Computed values

r2SCAN+SOC run on tetragonal Zn2Hf3 in P4/mmm, (110) surface plane, film 4.6 angstroms in thickness (remark: doubtful: it includes the strain energy of another functional's geometry) finished: γ_surf = 1.9 J/m^2
r²SCAN run on orthorhombic SnHfO4 in Cmmm finished: calculated width of the largest electronic gap close to E_F = 3.054 eV, calculated energy separation between the highest filled and lowest empty states = 3.054 eV
PBEsol run on tetragonal CuMgP in P4/nmm, (001) surface plane, film 12.2 angstroms in thickness finished: γ_surf = 0.8 J/m^2
LDA run on hexagonal NaBC in P63/mmc, (11-20) surface plane, film 4.2 angstroms in thickness (remark: doubtful: it includes the strain energy of another functional's geometry) finished: γ_surf = 2.0 J/m^2